Relaxed structures from a DFT study of these cases:
- a layer of atomic N on the Sc-terminated ScSi(010) surface; axes c < a < b, 10.3 N atoms/nm²
- subsurface interstitial N under the Sc-terminated ScSi(010) surface; axes c < a < b
- inward diffusion of N at the Sc-terminated ScSi(010) surface; axes c < a < b
- outward diffusion of N at the Sc-terminated ScSi(010) surface; axes c < a < b
- the transition state for diffusion of N into the Sc-terminated ScSi(010) surface; axes c < a < b

They can include metastable forms, forms that only their symmetry keeps from distorting, and reference structures, such as a clean host or a free molecule. Many lattices were held, and may come from another functional. Learned potentials proposed many of the starting structures, and made any amorphous part.

A slab (6 N, 24 Sc and 24 Si atoms), relaxed in rev-vdW-DF2 with the first 16 atoms held:
54
Lattice="7.9506 0 0 -3.9753 7.3165 0 0 0 26.1" pbc="T T F"
Sc 1.988 2.744 5.5
Sc 5.963 2.744 5.5
Sc -1.988 6.402 5.5
Sc 1.988 6.402 5.5
Si 0 0.915 6.062
Si 3.975 0.915 6.062
Si 0 4.573 6.062
Si 3.975 4.573 6.062
Si 0 2.744 7.682
Si 3.975 2.744 7.682
Si 0 6.402 7.682
Si 3.975 6.402 7.682
Sc 1.988 0.915 8.244
Sc 5.963 0.915 8.244
Sc -1.988 4.573 8.244
Sc 1.988 4.573 8.244
Sc 0.001 2.743 10.43
Sc 3.974 2.746 10.427
Sc -0.002 6.406 10.428
Sc 3.974 6.409 10.442
Si 1.984 0.915 11.006
Si 5.965 0.906 10.999
Si -1.997 4.584 10.992
Si 1.997 4.579 11.004
Si 1.987 2.747 12.627
Si 5.961 2.742 12.591
Si -1.991 6.405 12.644
Si 1.989 6.405 12.649
Sc 3.972 0.912 13.125
Sc -0.002 4.571 13.081
Sc 0.001 0.907 13.189
Sc 3.976 4.584 13.184
Sc 6.074 2.719 15.363
Sc 1.963 2.777 15.484
Sc -1.951 6.428 15.584
Sc 1.91 6.416 15.618
Si -0.02 4.584 15.657
Si 3.968 0.957 15.759
Si -0.02 0.828 15.904
Si 3.951 4.697 15.901
Si 4.167 2.772 17.14
Si 0.187 2.728 17.697
Si -0.215 5.673 17.718
N -1.735 6.486 18.025
N 1.281 6.484 17.971
Si -3.494 6.841 18.115
Sc 5.97 1.037 18.269
Sc 2.491 1.276 18.432
Sc 2.259 4.674 18.37
N -0.159 4.203 18.729
N 0.289 1.187 18.787
Sc 5.54 4.278 18.843
N 4.324 2.395 18.902
N 3.93 5.552 19.109

A slab (6 N, 24 Sc and 24 Si atoms), relaxed in rev-vdW-DF2 with the first 16 atoms held:
54
Lattice="7.9506 0 0 -3.9753 7.3165 0 0 0 26.1" pbc="T T F"
Sc 1.988 2.744 5.5
Sc 5.963 2.744 5.5
Sc -1.988 6.402 5.5
Sc 1.988 6.402 5.5
Si 0 0.915 6.062
Si 3.975 0.915 6.062
Si 0 4.573 6.062
Si 3.975 4.573 6.062
Si 0 2.744 7.682
Si 3.975 2.744 7.682
Si 0 6.402 7.682
Si 3.975 6.402 7.682
Sc 1.988 0.915 8.244
Sc 5.963 0.915 8.244
Sc -1.988 4.573 8.244
Sc 1.988 4.573 8.244
Sc 0 2.737 10.432
Sc 3.974 2.743 10.427
Sc -0.004 6.411 10.436
Sc 3.977 6.406 10.434
Si 1.976 0.91 11.017
Si 5.966 0.915 10.989
Si -1.972 4.583 10.99
Si 1.971 4.574 10.993
Si 1.965 2.736 12.627
Si 5.986 2.742 12.577
Si 1.984 6.409 12.599
Si -1.984 6.406 12.651
Sc 3.974 4.573 13.058
Sc 3.978 0.939 13.179
Sc 0.01 4.588 13.218
Sc -0.013 0.881 13.271
Sc 5.977 2.72 15.288
Sc 2.012 6.381 15.349
Sc 1.888 2.66 15.426
Sc -2.054 6.353 15.52
Si 3.923 4.512 15.624
Si 3.999 0.815 15.911
Si 0.015 4.635 15.994
Si -0.131 0.987 16.253
Si 3.926 2.777 17.182
Si 3.796 6.141 17.451
N -2.527 6.06 17.947
Sc -1.733 4.217 18.238
Si 0.85 5.535 18.299
Sc 2.42 0.506 18.374
Sc 5.683 1.006 18.457
N 2.575 5.667 18.553
N 4.631 2.897 18.829
N 0.237 7.016 18.868
N 0.285 4.121 19.134
Si 0.146 2.391 19.365
Sc 2.699 3.586 19.414
N 1.701 1.853 19.761

A slab (6 N, 24 Sc and 24 Si atoms), relaxed in rev-vdW-DF2 with the first 16 atoms held:
54
Lattice="7.9506 0 0 -3.9753 7.3165 0 0 0 26.1" pbc="T T F"
Sc 1.988 2.744 5.5
Sc 5.963 2.744 5.5
Sc -1.988 6.402 5.5
Sc 1.988 6.402 5.5
Si 0 0.915 6.062
Si 3.975 0.915 6.062
Si 0 4.573 6.062
Si 3.975 4.573 6.062
Si 0 2.744 7.682
Si 3.975 2.744 7.682
Si 0 6.402 7.682
Si 3.975 6.402 7.682
Sc 1.988 0.915 8.244
Sc 5.963 0.915 8.244
Sc -1.988 4.573 8.244
Sc 1.988 4.573 8.244
Sc -0.001 2.738 10.44
Sc 3.974 2.742 10.437
Sc -0.001 6.404 10.431
Sc 3.973 6.402 10.425
Si 1.985 0.923 11.003
Si 5.964 0.914 10.998
Si -1.979 4.57 10.986
Si 1.974 4.565 11.008
Si 5.977 2.744 12.609
Si -1.983 6.403 12.587
Si 1.978 6.401 12.619
Si 1.971 2.739 12.664
Sc 3.972 4.568 13.096
Sc -0.004 0.892 13.18
Sc 3.979 0.926 13.175
Sc -0.003 4.591 13.208
Sc -2.013 6.381 15.316
Sc 6.13 2.747 15.383
Sc 1.942 6.344 15.42
Sc 1.914 2.707 15.621
Si 3.979 4.567 15.715
Si -0.045 0.825 15.898
Si 3.99 0.844 15.897
Si -0.072 4.652 16.019
Si 4.202 2.808 17.153
Si 3.869 6.326 17.406
N 1.724 2.485 17.867
Si 0.027 2.833 17.884
N 2.301 6.116 18.106
Sc 2.348 0.552 18.226
Si 0.556 5.842 18.189
Sc 5.685 1.011 18.342
Sc -1.972 4.393 18.527
N -2.831 6.22 18.541
N 4.384 3.022 18.891
Sc 2.493 4.016 18.925
N 0.215 4.34 19.007
N 0.098 7.259 19.017

A slab (6 N, 24 Sc and 24 Si atoms), relaxed in rev-vdW-DF2 with the first 16 atoms held:
54
Lattice="7.9506 0 0 -3.9753 7.3165 0 0 0 26.1" pbc="T T F"
Sc 1.988 2.744 5.5
Sc 5.963 2.744 5.5
Sc -1.988 6.402 5.5
Sc 1.988 6.402 5.5
Si 0 0.915 6.062
Si 3.975 0.915 6.062
Si 0 4.573 6.062
Si 3.975 4.573 6.062
Si 0 2.744 7.682
Si 3.975 2.744 7.682
Si 0 6.402 7.682
Si 3.975 6.402 7.682
Sc 1.988 0.915 8.244
Sc 5.963 0.915 8.244
Sc -1.988 4.573 8.244
Sc 1.988 4.573 8.244
Sc 0 2.741 10.441
Sc 3.972 2.746 10.436
Sc 0 6.4 10.428
Sc 3.971 6.404 10.428
Si 1.985 0.927 10.994
Si 5.964 0.907 10.998
Si -1.986 4.57 10.988
Si 1.98 4.569 11.014
Si 1.979 2.745 12.65
Si 5.965 2.742 12.604
Si -1.986 6.404 12.567
Si 1.982 6.398 12.632
Sc 3.976 4.585 13.146
Sc -0.004 0.904 13.194
Sc 3.977 0.909 13.161
Sc -0.015 4.577 13.209
Sc -1.912 6.421 15.319
Sc 6.015 2.669 15.361
Sc 1.927 2.761 15.471
Sc 1.906 6.377 15.464
Si 3.986 0.952 15.805
Si 4.024 4.679 15.835
Si 0.039 0.873 15.933
Si -0.085 4.493 15.927
N -0.754 5.82 17.012
Si 3.974 2.788 17.136
Si 3.705 6.473 17.524
Si 0.045 2.796 17.939
N 2.025 6.309 17.989
Sc 2.09 0.597 18.293
Sc -2.116 4.57 18.398
Si 0.335 5.997 18.385
Sc 2.344 4.166 18.6
Sc 5.448 1.206 18.666
N -3.128 6.329 18.801
N 4.281 3.066 18.85
N 0.223 4.368 19.018
N 3.842 0.091 19.209

A slab (6 N, 24 Sc and 24 Si atoms), relaxed in rev-vdW-DF2 with the first 16 atoms held:
54
Lattice="7.9506 0 0 -3.9753 7.3165 0 0 0 26.1" pbc="T T F"
Sc 1.988 2.744 5.5
Sc 5.963 2.744 5.5
Sc -1.988 6.402 5.5
Sc 1.988 6.402 5.5
Si 0 0.915 6.062
Si 3.975 0.915 6.062
Si 0 4.573 6.062
Si 3.975 4.573 6.062
Si 0 2.744 7.682
Si 3.975 2.744 7.682
Si 0 6.402 7.682
Si 3.975 6.402 7.682
Sc 1.988 0.915 8.244
Sc 5.963 0.915 8.244
Sc -1.988 4.573 8.244
Sc 1.988 4.573 8.244
Sc -0.004 2.736 10.439
Sc 3.975 2.742 10.436
Sc -0.002 6.401 10.426
Sc 3.973 6.402 10.429
Si 1.989 0.917 10.99
Si 5.955 0.922 11.011
Si -1.986 4.562 10.997
Si 1.98 4.568 10.995
Si 1.983 2.736 12.613
Si -1.985 6.399 12.585
Si 1.981 6.404 12.604
Si 5.964 2.745 12.663
Sc 3.967 4.577 13.131
Sc -0.004 0.901 13.174
Sc 3.972 0.918 13.194
Sc 0.003 4.582 13.164
Sc -1.911 6.323 15.324
Sc 1.848 2.726 15.399
Sc 1.924 6.395 15.39
Sc 6.048 2.658 15.668
Si 0.081 0.759 15.825
Si 4.007 4.584 15.8
Si 0.02 4.595 15.861
Si 3.917 0.875 15.962
Si 3.672 2.812 17.24
Si 3.666 6.357 17.417
N 6.536 2.442 17.787
Si 0.253 2.883 17.779
Si 0.316 5.9 18.01
N 2.061 6.259 18.095
Sc 1.955 0.604 18.272
Sc -2.153 4.327 18.488
Sc 5.232 1.107 18.638
N -3.11 6.194 18.627
N 0.143 4.368 18.87
N 4.031 3.007 18.964
Sc 2.29 4.227 19.005
N -0.328 7.164 18.962

A slab (6 N, 24 Sc and 24 Si atoms), relaxed in rev-vdW-DF2 with the first 16 atoms held:
54
Lattice="7.9506 0 0 -3.9753 7.3165 0 0 0 26.1" pbc="T T F"
Sc 1.988 2.744 5.5
Sc 5.963 2.744 5.5
Sc -1.988 6.402 5.5
Sc 1.988 6.402 5.5
Si 0 0.915 6.062
Si 3.975 0.915 6.062
Si 0 4.573 6.062
Si 3.975 4.573 6.062
Si 0 2.744 7.682
Si 3.975 2.744 7.682
Si 0 6.402 7.682
Si 3.975 6.402 7.682
Sc 1.988 0.915 8.244
Sc 5.963 0.915 8.244
Sc -1.988 4.573 8.244
Sc 1.988 4.573 8.244
Sc 0.001 2.734 10.433
Sc 3.973 2.738 10.432
Sc -0.004 6.402 10.44
Sc 3.976 6.408 10.423
Si 1.997 0.911 11.018
Si 5.956 0.906 10.994
Si -1.988 4.577 10.991
Si 1.981 4.567 10.99
Si 1.989 2.741 12.635
Si 5.953 2.726 12.581
Si -1.983 6.418 12.649
Si 1.978 6.399 12.616
Sc -0.001 0.9 13.137
Sc -0.018 4.568 13.134
Sc 3.983 4.585 13.086
Sc 3.982 0.906 13.26
Sc 6.048 2.709 15.348
Sc 2.08 6.31 15.436
Sc 1.951 2.8 15.51
Si 4.127 4.549 15.647
Sc -2.057 6.475 15.63
Si -0.033 0.947 15.766
Si -0.18 4.661 15.858
Si 4.079 0.781 16.173
N 1.441 4.639 16.479
Si 4.087 2.893 17.196
Si 0.002 2.224 17.793
Si 3.749 7.02 17.835
N -2.58 6.437 18.035
Sc -1.728 4.581 18.348
Sc 2.402 0.861 18.401
Sc 2.163 4.317 18.359
N 2.374 6.543 18.814
N 4.469 3.345 18.866
Sc 5.528 1.546 19.005
N 0.218 4.766 19.255
Si 0.728 6.332 19.332
N 3.947 0.444 19.707

A slab (6 N, 24 Sc and 24 Si atoms), relaxed in rev-vdW-DF2 with the first 16 atoms held:
54
Lattice="7.9506 0 0 -3.9753 7.3165 0 0 0 26.1" pbc="T T F"
Sc 1.988 2.744 5.5
Sc 5.963 2.744 5.5
Sc -1.988 6.402 5.5
Sc 1.988 6.402 5.5
Si 0 0.915 6.062
Si 3.975 0.915 6.062
Si 0 4.573 6.062
Si 3.975 4.573 6.062
Si 0 2.744 7.682
Si 3.975 2.744 7.682
Si 0 6.402 7.682
Si 3.975 6.402 7.682
Sc 1.988 0.915 8.244
Sc 5.963 0.915 8.244
Sc -1.988 4.573 8.244
Sc 1.988 4.573 8.244
Sc -0.002 2.726 10.425
Sc 3.973 2.746 10.439
Sc -0.005 6.417 10.423
Sc 3.975 6.405 10.438
Si 1.987 0.91 11.016
Si 5.96 0.919 11.001
Si -1.986 4.58 10.983
Si 1.98 4.574 10.975
Si 1.977 2.734 12.615
Si 5.966 2.747 12.608
Si 1.972 6.41 12.6
Si -1.981 6.407 12.652
Sc 0.004 4.573 13.108
Sc 3.96 4.579 13.108
Sc -0.012 0.874 13.2
Sc 3.973 0.96 13.207
N 0.031 4.513 15.128
Sc 6.237 2.966 15.394
Sc 1.784 6.226 15.371
Sc 1.818 2.839 15.452
Sc -1.741 6.188 15.592
Si 3.924 4.666 15.711
Si -0.071 0.831 15.92
Si 4.017 0.882 15.961
Si 0.159 4.607 16.889
Si 4.135 2.893 17.133
Si 3.756 6.361 17.55
Si 0.132 2.348 17.79
N -2.563 6.237 18.09
Sc 2.429 0.696 18.261
Sc 5.661 1.125 18.348
Sc 2.284 4.028 18.647
Sc -1.799 4.396 18.714
N 2.45 6.287 18.745
N 4.319 3.205 18.856
N 4.063 0.29 19.41
Si 0.809 6.124 19.352
N 0.317 4.556 19.588

A slab (6 N, 24 Sc and 24 Si atoms), relaxed in rev-vdW-DF2 with the first 16 atoms held:
54
Lattice="7.9506 0 0 -3.9753 7.3165 0 0 0 26.1" pbc="T T F"
Sc 1.988 2.744 5.5
Sc 5.963 2.744 5.5
Sc -1.988 6.402 5.5
Sc 1.988 6.402 5.5
Si 0 0.915 6.062
Si 3.975 0.915 6.062
Si 0 4.573 6.062
Si 3.975 4.573 6.062
Si 0 2.744 7.682
Si 3.975 2.744 7.682
Si 0 6.402 7.682
Si 3.975 6.402 7.682
Sc 1.988 0.915 8.244
Sc 5.963 0.915 8.244
Sc -1.988 4.573 8.244
Sc 1.988 4.573 8.244
Sc -0.001 2.742 10.446
Sc 3.973 2.736 10.405
Sc 3.975 6.428 10.444
Sc -0.005 6.387 10.455
Si 1.995 0.892 11.006
Si 5.953 0.902 10.992
Si -2.002 4.602 10.992
Si 1.998 4.595 10.985
Si 2.054 2.729 12.528
Si 5.886 2.739 12.518
Si 1.997 6.417 12.635
Si -2.01 6.413 12.693
Sc 3.958 4.574 13.127
Sc 3.97 0.903 13.235
Sc 0.006 4.505 13.196
Sc -0.012 1.073 13.312
N 0.025 3.119 14.774
Sc 5.967 2.69 15.301
Sc 1.993 2.578 15.379
Sc 1.95 6.293 15.397
Sc -1.965 6.253 15.589
Si 3.873 4.53 15.724
Si 3.999 0.703 16.011
Si -0.121 0.764 16.059
Si 0.043 4.324 16.165
Si 4.106 2.777 17.183
Si 3.794 6.254 17.574
Si 0.143 2.311 17.831
N -2.491 6.174 18.015
Sc 2.427 0.66 18.325
Sc 5.748 0.999 18.275
Sc 2.191 4.008 18.438
Sc -1.793 4.276 18.509
N 2.401 6.207 18.661
N 4.217 3.315 18.845
Si 0.769 6.091 19.327
N 4.118 0.3 19.423
N 0.215 4.541 19.375

A slab (6 N, 24 Sc and 24 Si atoms), relaxed in rev-vdW-DF2 with the first 16 atoms held:
54
Lattice="7.9506 0 0 -3.9753 7.3165 0 0 0 26.1" pbc="T T F"
Sc 1.988 2.744 5.5
Sc 5.963 2.744 5.5
Sc -1.988 6.402 5.5
Sc 1.988 6.402 5.5
Si 0 0.915 6.062
Si 3.975 0.915 6.062
Si 0 4.573 6.062
Si 3.975 4.573 6.062
Si 0 2.744 7.682
Si 3.975 2.744 7.682
Si 0 6.402 7.682
Si 3.975 6.402 7.682
Sc 1.988 0.915 8.244
Sc 5.963 0.915 8.244
Sc -1.988 4.573 8.244
Sc 1.988 4.573 8.244
Sc -0.002 6.4 10.445
Sc 3.974 6.409 10.402
Sc 3.974 2.716 10.452
Sc 0.001 2.753 10.457
Si 1.974 0.927 11.007
Si 5.972 0.928 10.987
Si 1.994 4.546 10.991
Si -1.995 4.553 10.987
Si -2.063 6.403 12.541
Si 2.06 6.409 12.512
Si 5.962 2.735 12.633
Si 1.997 2.726 12.669
Sc 3.976 4.573 13.104
Sc 0.01 4.672 13.24
Sc 3.973 0.748 13.302
Sc 0.001 0.915 13.265
N -0.04 6.156 14.833
Sc 2.04 6.479 15.285
Sc 6.018 2.808 15.389
Sc -2.042 6.428 15.441
Sc 1.946 2.729 15.506
Si 3.923 4.612 15.701
Si 4.029 0.902 16.031
Si -0.043 1.016 16.051
Si 0.052 4.763 16.076
Si 4.033 2.901 17.265
Si 3.78 6.327 17.433
N -2.587 6.193 18.03
Si 0.693 5.784 18.229
Sc 2.359 0.651 18.268
Sc 5.655 1.045 18.431
Si 0.243 2.513 18.379
Sc -1.837 4.339 18.459
N 2.457 6.009 18.505
N 4.447 3.079 18.999
N 0.33 4.239 19.035
N 0.088 7.194 19.005
Sc 2.507 3.954 19.175

A slab (6 N, 24 Sc and 24 Si atoms), relaxed in rev-vdW-DF2 with the first 16 atoms held:
54
Lattice="7.9506 0 0 -3.9753 7.3165 0 0 0 26.1" pbc="T T F"
Sc 1.988 2.744 5.5
Sc 5.963 2.744 5.5
Sc -1.988 6.402 5.5
Sc 1.988 6.402 5.5
Si 0 0.915 6.062
Si 3.975 0.915 6.062
Si 0 4.573 6.062
Si 3.975 4.573 6.062
Si 0 2.744 7.682
Si 3.975 2.744 7.682
Si 0 6.402 7.682
Si 3.975 6.402 7.682
Sc 1.988 0.915 8.244
Sc 5.963 0.915 8.244
Sc -1.988 4.573 8.244
Sc 1.988 4.573 8.244
Sc -0.071 6.402 10.4
Sc 4.041 6.402 10.397
Sc 0 2.737 10.456
Sc 3.975 2.741 10.454
Si 5.963 1.03 10.918
Si 1.98 4.447 10.928
Si 1.987 0.91 11.083
Si -1.982 4.576 11.067
Si 1.971 6.4 12.078
Si 1.988 2.683 12.73
Si 5.971 2.791 12.697
Si -1.966 6.401 12.75
Sc 3.814 4.706 13.213
Sc -0.171 0.757 13.284
Sc 4.152 0.796 13.319
Sc 0.177 4.687 13.333
N 1.949 6.432 13.779
Sc 6.088 2.822 15.437
Sc 2.017 2.68 15.517
Sc -1.874 6.347 15.715
Si 3.967 4.644 15.832
Sc 1.954 6.364 15.755
Si -0.015 0.886 16.014
Si 4.045 0.878 16.12
Si 0.074 4.512 16.203
Si 4.175 2.919 17.274
Si 0.181 2.509 17.701
Si 3.916 6.431 17.668
N -2.406 6.341 18.175
Sc 2.508 0.835 18.423
Sc 5.8 1.21 18.422
Sc 2.264 4.132 18.585
Sc -1.672 4.444 18.619
N 2.452 6.355 18.658
N 4.33 3.404 18.949
Si 0.838 6.236 19.388
N 4.186 0.438 19.535
N 0.327 4.674 19.526

A slab (6 N, 24 Sc and 24 Si atoms), relaxed in rev-vdW-DF2 with the first 16 atoms held:
54
Lattice="7.9506 0 0 -3.9753 7.3165 0 0 0 26.1" pbc="T T F"
Sc 1.988 2.744 5.5
Sc 5.963 2.744 5.5
Sc -1.988 6.402 5.5
Sc 1.988 6.402 5.5
Si 0 0.915 6.062
Si 3.975 0.915 6.062
Si 0 4.573 6.062
Si 3.975 4.573 6.062
Si 0 2.744 7.682
Si 3.975 2.744 7.682
Si 0 6.402 7.682
Si 3.975 6.402 7.682
Sc 1.988 0.915 8.244
Sc 5.963 0.915 8.244
Sc -1.988 4.573 8.244
Sc 1.988 4.573 8.244
Sc 3.973 6.407 10.401
Sc 3.971 2.722 10.452
Sc 0 2.758 10.456
Sc -0.004 6.397 10.453
Si 1.983 0.923 11.007
Si 5.963 0.929 10.989
Si -2.008 4.556 10.987
Si 2.001 4.551 10.984
Si 2.052 6.409 12.513
Si 2.014 2.73 12.649
Si 5.935 2.737 12.628
Si -2.061 6.403 12.552
Sc -0.001 0.91 13.179
Sc 3.961 4.606 13.167
Sc -0.003 4.656 13.229
Sc 3.978 0.723 13.377
N -0.026 6.174 14.75
Sc 1.986 2.772 15.435
Sc 5.993 2.875 15.366
Sc 1.967 6.499 15.353
Sc -1.91 6.497 15.6
Si -0.053 1.007 15.821
Si 3.922 4.742 15.815
Si 0.048 4.686 15.971
Si 4.13 1.068 16.258
Si 4.03 3.108 17.396
Si 0.12 2.486 17.604
Si 3.745 6.666 17.598
N -2.524 6.528 17.973
Sc 1.852 4.514 18.122
Sc 2.411 0.951 18.426
Sc -1.542 4.715 18.405
Sc 5.714 1.529 18.674
N 2.43 6.589 18.772
N 4.901 3.397 18.872
N 0.285 4.921 19.45
Si 0.836 6.475 19.484
N 4.058 0.617 19.632

A slab (6 N, 24 Sc and 24 Si atoms), relaxed in rev-vdW-DF2 with the first 16 atoms held:
54
Lattice="7.9506 0 0 -3.9753 7.3165 0 0 0 26.1" pbc="T T F"
Sc 1.988 2.744 5.5
Sc 5.963 2.744 5.5
Sc -1.988 6.402 5.5
Sc 1.988 6.402 5.5
Si 0 0.915 6.062
Si 3.975 0.915 6.062
Si 0 4.573 6.062
Si 3.975 4.573 6.062
Si 0 2.744 7.682
Si 3.975 2.744 7.682
Si 0 6.402 7.682
Si 3.975 6.402 7.682
Sc 1.988 0.915 8.244
Sc 5.963 0.915 8.244
Sc -1.988 4.573 8.244
Sc 1.988 4.573 8.244
Sc 0 2.744 10.438
Sc 3.973 2.74 10.436
Sc -0.005 6.399 10.43
Sc 3.975 6.403 10.423
Si 1.983 0.91 11.016
Si 5.965 0.919 10.989
Si -1.996 4.578 11.007
Si 1.991 4.561 10.992
Si 1.984 2.741 12.645
Si 5.962 2.746 12.619
Si -1.995 6.4 12.649
Si 1.99 6.401 12.572
Sc 3.979 0.917 13.146
Sc 0.002 4.569 13.145
Sc -0.009 0.92 13.167
Sc 3.967 4.565 13.166
Sc 2.01 6.386 15.286
Sc 6.025 2.797 15.422
Sc 1.962 2.733 15.5
Sc -1.991 6.395 15.5
Si 3.985 0.783 15.785
Si 0.014 4.631 15.84
Si -0.032 0.985 15.883
Si 3.935 4.584 15.899
N 0.149 6.384 16.626
Si 4.108 2.694 17.252
Si 3.704 6.588 17.484
Si 0.134 2.942 17.898
N -2.668 6.445 18.126
Sc 2.174 0.943 18.327
Sc -2.013 4.534 18.332
Si 0.563 6.251 18.369
N 2.324 6.466 18.538
Sc 2.438 4.247 18.587
N 0.183 4.616 18.814
Sc 5.592 1.415 19.023
N 4.342 3.231 18.994
N 3.919 0.294 19.174
